Simulation summary

As1 C2 Ge1 Mo4 [P-6m2, hexagonal]
functional: MACE-MPA-0 (machine-learned potential)
isotropic shear modulus μ (Hill approximation): 96.22 GPa
polycrystalline Young's modulus (Hill): 254.1 GPa
elastic constant C<sub>11</sub>: 354.7 GPa
elastic constant C<sub>12</sub>: 159.8 GPa
elastic constant C<sub>13</sub>: 187.2 GPa
elastic constant C<sub>33</sub>: 341.7 GPa

Sr1 Te3 [P-42<sub>1</sub>m, tetragonal]
functional: r²SCAN+D3(BJ)
volume per atom: 32.4 A^3/atom